Relaxed structures from a DFT study of Si on Al's site at the Al core of the 30° Shockley partial in AlAs (F-43m)

They can include metastable forms and reference structures, such as a clean host or a free molecule. Learned potentials proposed many of the starting structures, and made any amorphous part.

The defect in the perfect supercell (Al287As288Si, charge +1), relaxed in r2SCAN:
576
Lattice="20.8685 -19.675 0 20.8685 19.675 0 0 0 16.0646" pbc="T T T"
As 20.872 -17.216 0
Al 23.192 -16.396 0
As 16.234 -13.941 -0.001
As 23.192 -13.937 0
Al 18.553 -13.119 0
Al 25.51 -13.118 0
As 11.596 -10.661 0
As 18.553 -10.66 -0.001
As 25.513 -10.657 -0.001
Al 13.915 -9.841 0
Al 20.871 -9.839 0
Al 27.83 -9.84 0.003
As 13.915 -7.381 0
As 20.873 -7.379 0
Al 9.277 -6.562 0
Al 16.233 -6.561 0
Al 23.191 -6.559 0
Al 30.158 -6.541 0.023
As 9.277 -4.103 0
As 16.233 -4.101 0
As 23.188 -4.1 0
As 30.136 -4.094 0.001
As 37.109 -4.093 0.008
Al 4.643 -3.281 0
Al 11.596 -3.284 0
Al 18.55 -3.28 0
Al 25.502 -3.277 0.001
Al 32.45 -3.298 0.023
As 4.64 -0.822 0
As 11.595 -0.823 0
As 18.55 -0.82 0
As 25.505 -0.82 0
As 39.422 -0.819 0.001
Al 0.007 0.002 0
Al 6.959 -0.004 0
Al 13.914 -0.005 0
Al 20.868 -0.001 0.001
Al 27.821 0.002 0.001
Al 34.785 -0.004 0.003
As 6.958 2.457 0
As 13.914 2.456 0.001
As 20.869 2.458 0.001
As 27.826 2.458 0
As 34.783 2.452 -0.001
Al 9.276 3.272 0
Al 16.232 3.274 0.001
Al 23.188 3.278 0.001
Al 30.145 3.275 0
Al 37.102 3.276 0
As 9.275 5.735 0.001
As 16.233 5.737 0.002
As 23.189 5.737 0.001
As 30.146 5.733 0
Al 11.594 6.54 0.001
Al 18.554 6.552 0.001
Al 25.508 6.556 0
Al 32.465 6.555 0
As 11.591 9.007 0.008
As 18.554 9.014 0.002
As 25.508 9.015 0.001
Al 20.875 9.835 0
Al 27.828 9.834 0
As 20.871 12.294 0.002
As 27.826 12.293 0
Al 23.193 13.115 0.001
As 23.191 15.574 0.001
Al 18.567 16.402 0.001
Al 19.714 -16.395 2.008
As 19.713 -13.937 2.008
As 26.666 -13.94 2.008
Al 15.075 -13.119 2.008
Al 22.032 -13.118 2.008
As 15.075 -10.66 2.008
As 22.033 -10.658 2.007
As 28.984 -10.662 2.01
Al 10.437 -9.841 2.008
Al 17.393 -9.839 2.008
Al 24.351 -9.839 2.008
As 10.436 -7.382 2.009
As 17.394 -7.38 2.008
As 24.359 -7.379 2.004
As 31.3 -7.386 2.017
Al 12.756 -6.562 2.009
Al 19.712 -6.559 2.008
Al 26.677 -6.558 2.005
Al 33.597 -6.541 2.014
As 5.799 -4.102 2.008
As 12.755 -4.102 2.009
As 19.71 -4.1 2.008
As 26.666 -4.101 2.007
As 33.629 -4.094 2.017
Al 8.119 -3.283 2.008
Al 15.073 -3.283 2.008
Al 22.027 -3.28 2.009
Al 28.976 -3.274 2.018
Al 35.949 -3.271 2.017
As 1.162 -0.821 2.008
As 8.117 -0.823 2.008
As 15.073 -0.822 2.009
As 22.028 -0.821 2.009
As 28.985 -0.82 2.007
As 35.945 -0.818 2.01
Al 3.482 -0.002 2.008
Al 10.436 -0.005 2.008
Al 17.391 -0.002 2.009
Al 24.345 0 2.009
Al 31.306 -0.011 2.005
Al 38.266 0.003 2.01
As 31.308 2.448 2.004
As 3.48 2.457 2.008
As 10.436 2.457 2.008
As 17.391 2.459 2.01
As 24.347 2.459 2.009
As 38.263 2.459 2.008
Al 5.798 3.275 2.008
Al 12.754 3.272 2.009
Al 19.71 3.277 2.009
Al 26.665 3.279 2.009
Al 33.624 3.276 2.008
As 12.754 5.736 2.01
As 19.71 5.737 2.01
As 26.667 5.737 2.009
As 33.625 5.734 2.007
Al 8.115 6.551 2.01
Al 15.068 6.563 2.002
Al 22.03 6.556 2.009
Al 28.987 6.555 2.008
As 15.065 9.036 1.998
As 22.029 9.016 2.01
As 28.986 9.013 2.008
Al 10.429 9.826 2.017
Al 17.392 9.835 2.005
Al 24.35 9.835 2.009
As 17.372 12.296 1.999
As 24.347 12.294 2.009
Al 19.704 13.117 2.002
Al 26.668 13.113 2.009
As 19.712 15.575 2.01
Al 22.034 16.395 2.009
As 20.871 -17.216 4.016
Al 23.191 -16.398 4.016
As 16.235 -13.937 4.016
As 23.189 -13.938 4.016
Al 18.554 -13.117 4.016
Al 25.507 -13.12 4.017
As 11.597 -10.661 4.016
As 18.554 -10.658 4.016
As 25.507 -10.66 4.016
Al 13.916 -9.84 4.016
Al 20.872 -9.838 4.016
Al 27.823 -9.842 4.019
As 13.916 -7.381 4.016
As 20.875 -7.379 4.014
As 27.826 -7.382 4.017
Al 9.277 -6.562 4.017
Al 16.235 -6.561 4.016
Al 23.193 -6.559 4.013
Al 30.137 -6.556 4.026
As 9.277 -4.103 4.016
As 16.233 -4.101 4.016
As 23.189 -4.101 4.016
As 30.144 -4.1 4.018
As 37.105 -4.098 4.019
Al 4.641 -3.282 4.016
Al 11.596 -3.283 4.016
Al 18.551 -3.28 4.017
Al 25.504 -3.279 4.017
Al 32.458 -3.274 4.026
As 4.639 -0.823 4.016
As 11.595 -0.823 4.016
As 18.55 -0.82 4.017
As 25.508 -0.821 4.016
As 32.466 -0.82 4.017
As 39.422 -0.819 4.017
Al 0.006 0.001 4.016
Al 6.958 -0.005 4.016
Al 13.914 -0.004 4.016
Al 20.869 -0.001 4.017
Al 27.824 0.001 4.017
Al 34.784 0.003 4.019
As 6.957 2.456 4.016
As 13.913 2.457 4.016
As 20.869 2.459 4.017
As 27.827 2.458 4.016
As 34.785 2.459 4.016
Al 9.275 3.272 4.017
Al 16.23 3.282 4.014
Al 23.188 3.278 4.017
Al 30.147 3.273 4.013
Al 37.104 3.28 4.016
As 9.275 5.734 4.017
As 16.227 5.747 4.012
As 23.188 5.737 4.018
As 30.147 5.732 4.014
Al 11.592 6.55 4.018
Al 18.549 6.558 4.015
Al 25.508 6.556 4.017
Al 32.465 6.555 4.016
As 11.594 9.012 4.019
As 18.546 9.019 4.015
As 25.507 9.015 4.017
Al 13.908 9.836 4.016
Al 20.868 9.837 4.015
Al 27.827 9.833 4.017
As 13.913 12.296 4.003
As 20.86 12.296 4.013
As 27.825 12.293 4.017
Al 16.232 13.121 4.017
Al 23.184 13.115 4.014
As 23.189 15.574 4.016
Al 18.557 16.399 4.018
Al 19.713 -16.395 6.024
As 19.712 -13.937 6.024
As 26.666 -13.94 6.024
Al 15.076 -13.117 6.024
Al 22.03 -13.118 6.025
As 15.076 -10.659 6.024
As 22.03 -10.659 6.024
As 28.984 -10.662 6.024
Al 10.438 -9.842 6.024
Al 17.395 -9.839 6.024
Al 24.347 -9.84 6.024
As 10.437 -7.382 6.024
As 17.396 -7.38 6.024
As 24.349 -7.381 6.024
As 31.306 -7.383 6.024
Al 12.756 -6.562 6.024
Al 19.715 -6.56 6.024
Al 26.663 -6.559 6.025
Al 33.619 -6.557 6.024
As 5.798 -4.103 6.024
As 12.755 -4.102 6.024
As 19.711 -4.1 6.024
As 26.666 -4.101 6.024
As 33.627 -4.1 6.024
Al 8.118 -3.284 6.024
Al 15.073 -3.282 6.024
Al 22.029 -3.281 6.024
Al 28.98 -3.276 6.024
Al 35.944 -3.274 6.024
As 1.162 -0.821 6.024
As 8.117 -0.824 6.024
As 15.073 -0.821 6.024
As 22.03 -0.821 6.024
As 28.986 -0.82 6.024
As 35.945 -0.818 6.024
Al 3.482 -0.003 6.024
Al 10.436 -0.006 6.024
Al 17.39 0.002 6.024
Al 24.347 -0.001 6.024
Al 31.302 0.002 6.024
Al 38.264 0.003 6.024
As 3.48 2.457 6.024
As 10.435 2.455 6.024
As 17.388 2.465 6.024
As 24.349 2.458 6.024
As 31.306 2.458 6.024
As 38.262 2.46 6.024
Al 5.798 3.275 6.024
Al 12.753 3.273 6.024
Al 19.708 3.279 6.024
Al 26.667 3.278 6.024
Al 33.625 3.28 6.024
As 12.754 5.735 6.024
As 19.707 5.74 6.024
As 26.668 5.736 6.024
As 33.625 5.737 6.024
Al 8.115 6.552 6.024
Al 15.07 6.558 6.024
Al 22.028 6.558 6.024
Al 28.988 6.552 6.024
As 15.069 9.021 6.024
As 22.025 9.018 6.024
As 28.987 9.012 6.024
Al 10.43 9.832 6.024
Al 17.39 9.837 6.025
Al 24.346 9.836 6.024
As 17.387 12.297 6.025
As 24.341 12.295 6.024
Al 19.709 13.117 6.024
Al 26.664 13.113 6.024
As 19.712 15.575 6.024
Al 22.033 16.396 6.024
As 20.871 -17.216 8.032
Al 23.191 -16.398 8.033
As 16.235 -13.937 8.032
As 23.189 -13.938 8.033
Al 18.554 -13.117 8.032
Al 25.507 -13.12 8.032
As 11.597 -10.661 8.033
As 18.554 -10.658 8.033
As 25.507 -10.66 8.033
Al 13.916 -9.84 8.033
Al 20.872 -9.838 8.033
Al 27.823 -9.842 8.03
As 13.916 -7.381 8.032
As 20.875 -7.379 8.034
As 27.826 -7.382 8.032
Al 9.277 -6.562 8.032
Al 16.235 -6.561 8.032
Al 23.193 -6.559 8.035
Al 30.137 -6.556 8.023
As 9.277 -4.103 8.032
As 16.233 -4.101 8.032
As 23.189 -4.101 8.033
As 30.144 -4.1 8.031
As 37.105 -4.098 8.03
Al 4.641 -3.282 8.032
Al 11.596 -3.283 8.033
Al 18.551 -3.28 8.032
Al 25.504 -3.28 8.032
Al 32.458 -3.274 8.022
As 4.639 -0.823 8.033
As 11.595 -0.823 8.033
As 18.55 -0.82 8.031
As 25.508 -0.821 8.033
As 32.466 -0.82 8.032
As 39.422 -0.819 8.032
Al 0.006 0.001 8.032
Al 6.958 -0.005 8.032
Al 13.914 -0.004 8.032
Al 20.869 -0.001 8.032
Al 27.824 0.001 8.032
Al 34.784 0.003 8.03
As 6.957 2.456 8.032
As 13.913 2.457 8.032
As 20.869 2.459 8.031
As 27.827 2.458 8.033
As 34.785 2.459 8.033
Al 9.275 3.272 8.032
Al 16.23 3.282 8.034
Al 23.188 3.278 8.032
Al 30.147 3.273 8.035
Al 37.104 3.28 8.032
As 9.275 5.734 8.032
As 16.227 5.747 8.036
As 23.188 5.737 8.031
As 30.147 5.732 8.034
Al 11.592 6.55 8.031
Al 18.549 6.558 8.034
Al 25.508 6.556 8.032
Al 32.465 6.555 8.033
As 11.594 9.012 8.03
As 18.546 9.02 8.034
As 25.507 9.015 8.031
Al 13.908 9.836 8.032
Al 20.868 9.837 8.034
Al 27.827 9.833 8.031
As 13.913 12.296 8.046
As 20.86 12.296 8.036
As 27.825 12.293 8.031
Al 16.231 13.121 8.033
Al 23.184 13.115 8.034
As 23.189 15.574 8.032
Al 18.557 16.399 8.031
Al 19.714 -16.395 10.04
As 19.713 -13.937 10.041
As 26.666 -13.94 10.04
Al 15.075 -13.119 10.041
Al 22.032 -13.118 10.041
As 15.075 -10.66 10.041
As 22.033 -10.658 10.041
As 28.984 -10.662 10.039
Al 10.437 -9.841 10.04
Al 17.393 -9.839 10.041
Al 24.351 -9.839 10.041
As 10.436 -7.382 10.04
As 17.394 -7.38 10.04
As 24.359 -7.379 10.045
As 31.301 -7.386 10.031
Al 12.756 -6.562 10.04
Al 19.712 -6.559 10.041
Al 26.677 -6.559 10.045
Al 33.597 -6.541 10.034
As 5.799 -4.102 10.04
As 12.755 -4.102 10.04
As 19.71 -4.1 10.04
As 26.666 -4.101 10.042
As 33.629 -4.094 10.031
Al 8.119 -3.283 10.04
Al 15.073 -3.283 10.04
Al 22.027 -3.28 10.04
Al 28.977 -3.274 10.031
Al 35.949 -3.271 10.032
As 1.162 -0.822 10.041
As 8.117 -0.823 10.04
As 15.073 -0.822 10.04
As 22.028 -0.821 10.04
As 28.986 -0.82 10.041
As 35.945 -0.818 10.038
Al 3.482 -0.002 10.041
Al 10.436 -0.005 10.041
Al 17.391 -0.002 10.039
Al 24.345 0 10.04
Al 31.306 -0.011 10.044
Al 38.266 0.003 10.038
As 31.308 2.448 10.045
As 3.48 2.457 10.041
As 10.436 2.457 10.041
As 17.391 2.459 10.039
As 24.347 2.459 10.04
As 38.263 2.459 10.04
Al 5.798 3.275 10.04
Al 12.754 3.272 10.04
Al 19.71 3.277 10.04
Al 26.665 3.279 10.04
Al 33.624 3.276 10.041
As 12.754 5.736 10.039
As 19.71 5.737 10.039
As 26.667 5.737 10.04
As 33.625 5.734 10.042
Al 8.115 6.55 10.038
Al 15.068 6.563 10.046
Al 22.03 6.556 10.04
Al 28.987 6.555 10.04
As 22.029 9.016 10.039
As 28.986 9.013 10.04
Al 10.429 9.826 10.031
Al 17.392 9.836 10.045
Al 24.35 9.835 10.04
As 24.347 12.294 10.039
Al 19.704 13.117 10.046
Al 26.668 13.113 10.04
As 19.712 15.575 10.039
Al 22.034 16.395 10.04
As 15.065 9.036 10.05
As 17.371 12.296 10.051
As 20.872 -17.216 12.049
Al 23.192 -16.396 12.049
As 16.234 -13.941 12.049
As 23.192 -13.937 12.049
Al 18.553 -13.119 12.048
Al 25.51 -13.118 12.049
As 11.596 -10.661 12.049
As 18.553 -10.66 12.049
As 25.513 -10.657 12.05
Al 13.915 -9.841 12.049
Al 20.871 -9.839 12.049
Al 27.83 -9.84 12.046
As 13.915 -7.381 12.048
As 20.873 -7.379 12.049
Al 9.277 -6.562 12.048
Al 16.233 -6.561 12.048
Al 23.191 -6.559 12.049
Al 30.158 -6.541 12.025
As 9.277 -4.103 12.048
As 16.233 -4.101 12.048
As 23.188 -4.1 12.049
As 30.136 -4.094 12.048
As 37.109 -4.093 12.041
Al 4.643 -3.281 12.048
Al 11.596 -3.284 12.049
Al 18.55 -3.28 12.048
Al 25.502 -3.277 12.047
Al 32.45 -3.298 12.024
As 4.64 -0.822 12.048
As 11.595 -0.823 12.048
As 18.55 -0.82 12.048
As 25.505 -0.82 12.048
As 39.421 -0.819 12.048
Al 0.007 0.002 12.049
Al 6.959 -0.004 12.048
Al 13.914 -0.005 12.048
Al 20.868 -0.001 12.048
Al 27.821 0.002 12.047
Al 34.785 -0.004 12.046
As 6.958 2.457 12.048
As 13.914 2.456 12.048
As 20.869 2.458 12.048
As 27.826 2.458 12.048
As 34.783 2.452 12.05
Al 9.276 3.272 12.049
Al 16.232 3.274 12.047
Al 23.188 3.278 12.048
Al 30.145 3.275 12.049
Al 37.102 3.276 12.048
As 9.275 5.735 12.048
As 16.233 5.737 12.047
As 23.189 5.737 12.048
As 30.146 5.733 12.049
Al 11.594 6.54 12.047
Al 18.554 6.552 12.048
Al 25.508 6.556 12.048
Al 32.465 6.555 12.049
As 11.591 9.007 12.041
As 18.554 9.014 12.047
As 25.508 9.015 12.048
Al 20.875 9.834 12.048
Al 27.828 9.834 12.048
As 20.871 12.294 12.047
As 27.826 12.293 12.048
Al 23.193 13.115 12.047
As 23.191 15.574 12.048
Al 18.567 16.401 12.047
As 27.849 -7.38 12.06
As 32.471 -0.841 12.06
Al 13.901 9.815 12.071
As 13.885 12.317 12.1
Al 16.25 13.135 12.071
Al 19.71 -16.401 14.057
As 19.711 -13.941 14.056
As 26.674 -13.931 14.056
Al 15.074 -13.119 14.056
Al 22.03 -13.119 14.057
As 15.075 -10.661 14.056
As 22.032 -10.659 14.057
As 29.001 -10.641 14.057
Al 10.437 -9.841 14.057
Al 17.393 -9.84 14.056
Al 24.349 -9.839 14.057
As 10.436 -7.382 14.057
As 17.394 -7.38 14.056
As 24.354 -7.379 14.057
As 31.368 -7.359 14.057
Al 12.755 -6.562 14.057
Al 19.712 -6.56 14.056
Al 26.669 -6.556 14.057
Si 33.626 -6.561 14.058
As 33.625 -4.166 14.056
As 5.799 -4.102 14.056
As 12.755 -4.102 14.057
As 19.71 -4.1 14.056
As 26.663 -4.099 14.057
Al 8.119 -3.283 14.056
Al 15.073 -3.283 14.056
Al 22.027 -3.28 14.057
Al 28.973 -3.272 14.057
Al 35.971 -3.298 14.057
As 1.164 -0.819 14.057
As 8.117 -0.823 14.056
As 15.073 -0.822 14.056
As 22.028 -0.821 14.057
As 28.983 -0.819 14.057
As 35.93 -0.841 14.057
Al 3.485 0.001 14.057
Al 10.436 -0.006 14.057
Al 17.391 -0.002 14.056
Al 24.345 0 14.057
Al 31.301 -0.005 14.057
Al 38.259 -0.01 14.057
As 38.257 2.449 14.056
As 3.484 2.461 14.057
As 10.435 2.455 14.057
As 17.391 2.459 14.056
As 24.347 2.459 14.057
As 31.306 2.451 14.056
Al 5.803 3.281 14.056
Al 12.754 3.269 14.057
Al 19.71 3.276 14.057
Al 26.665 3.279 14.056
Al 33.624 3.276 14.057
As 12.755 5.732 14.056
As 19.712 5.736 14.057
As 26.667 5.737 14.056
As 33.624 5.733 14.057
Al 15.075 6.541 14.056
Al 8.125 6.562 14.057
Al 22.031 6.555 14.057
Al 28.986 6.555 14.056
As 15.083 9.008 14.056
As 22.031 9.015 14.057
As 28.986 9.013 14.056
Al 10.462 9.814 14.056
Al 17.404 9.827 14.057
Al 24.351 9.835 14.057
As 17.404 12.29 14.057
As 24.347 12.294 14.056
Al 19.727 13.119 14.056
Al 26.669 13.113 14.056
As 19.716 15.576 14.057
Al 22.038 16.398 14.057
Al 13.901 9.815 16.042
As 13.886 12.316 16.015
Al 16.25 13.134 16.044
As 27.849 -7.38 16.054
As 32.471 -0.842 16.053
